formula, system, method, remark, result
an adatom of Bi on free-standing monolayer 2H-MoSe2, -, HSE06, "such sites, shapes and spins missed their lab check", "net spin moment (charge +1) 2 μB; distance from the Bi atom to its nearest neighbour, Se (charge +1) 2.70 Å; height of the Bi atom above the sheet's outer atomic plane (charge +1) 2.63 Å; Bader charge of the Bi atom (charge +1) 0.57 e; net spin moment (charge 0) 3 μB; distance from the Bi atom to its nearest neighbour, Se (charge -1) 3.33 Å"
Mo-S vacancy pair on neighboring sites in free-standing single-layer 2H-MoS2, -, HSE06, "such sites, shapes and spins missed their lab check", net spin moment (charge +1) 1 μB; net spin moment (charge -1) 1 μB
O vacancy plus added NH near the interface between amorphous HfO2 and the amorphous In2O3 beneath it, 1.3 Å into the amorphous In2O3 from interface 1, HSE06, one site in one model, net spin moment (charge state 0) 0.00 μB
"near-interfacial V_O in an amorphous Al2O3/SiO2 bilayer, both layers amorphous", "2.1 Å into the amorphous Al2O3 from interface 1, at a site bonded to 3 Al", HSE06, one site in one model, "net spin moment (charge state 0) 0.00 μB; shortest distance across the vacancy, Al-Al (charge state 0) 2.73 Å"
an O vacancy near the interface of amorphous SiO2 on amorphous InGaZnO4, "4.3 Å into the amorphous SiO2 from interface 2, at a site bonded to 2 Si", HSE06, one site in one model, "net spin moment (charge state +1) 1 μB; shortest distance across the vacancy, Si-Si (charge state +1) 5.42 Å; largest Hirshfeld spin of one atom, on Si (charge state +1) 0.59 μB"
fluorine–oxygen-vacancy complex in the vicinity of the Si(001)–Al2O3 interface, "0.2 Å into the amorphous Al2O3 from interface 1, the upper (001) face of Si against Al2O3", HSE06, one site in one model, "net spin moment (charge state +1) 0.00 μB; length of the F atom's shortest bond, to Si (charge state +1) 1.748 Å; intrinsic atomic orbital (IAO) charge of the F atom (charge state +1) -0.48 e"
Ni adatom on a freestanding 1T-phase SnSe2 monolayer, -, HSE06, "such sites, shapes and spins missed their lab check", "net spin moment (charge +2) 2 μB; distance from the Ni atom to its nearest neighbour, Se (charge +2) 2.31 Å; height of the Ni atom above the sheet's outer atomic plane (charge +2) 0.83 Å; Bader charge of the Ni atom (charge +2) 0.70 e; net spin moment (charge +1) 1 μB; distance from the Ni atom to its nearest neighbour, Se (charge +1) 2.33 Å"
single chlorine atom adsorbed on a suspended InSe monolayer, -, HSE06, "such sites, shapes and spins missed their lab check", "net spin moment (charge +1) 0.0 μB; distance from the Cl atom to its nearest neighbour, In (charge +1) 2.34 Å; Bader charge of the Cl atom (charge +1) -0.59 e; net spin moment (charge 0) 1 μB; distance from the Cl atom to its nearest neighbour, In (charge 0) 2.34 Å; height of the Cl atom above the sheet's outer atomic plane (charge 0) 2.75 Å"
near-interface N vacancy in Si4O5N2/Si(001), "3.7 Å into the amorphous Si4O5N2 from interface 2, at a site bonded to 3 Si", HSE06, one site in one model; the defect moves or rebonds away from this site, "net spin moment (charge state +1) 0.00 μB; shortest distance across the vacancy, Si-Si (charge state +1) 3.01 Å"
C vacancy with N in place of Si beside it near the interface of SiO2 on the polar faces of 4H-SiC, "3.8 Å into the 4H-SiC from interface 1, the Si face, (0001), of 4H-SiC against SiO2", HSE06, one site in one model; the defect moves or rebonds away from this site, "net spin moment (charge state -2) 1 μB; largest Hirshfeld spin of one atom, on C (charge state -2) 0.53 μB"
O vacancy in the near-interface region of SiO2 on strained Si0.75Ge0.25(001) (matched to Si), "0.7 Å into the amorphous SiO2 from interface 2, at a site bonded to 2 Si", HSE06, one site in one model, "net spin moment (charge state 0) 0.00 μB; shortest distance across the vacancy, Si-Si (charge state 0) 2.59 Å"
O dangling bond (backed by one Si) near the interface of SiO2 on Si(110), 5.8 Å into the amorphous SiO2 from interface 1, HSE06, one site in one model, "net spin moment (charge state -1) 0.00 μB; length of the O atom's shortest bond, to Si (charge state -1) 1.585 Å; intrinsic atomic orbital (IAO) charge of the O atom (charge state -1) -0.94 e"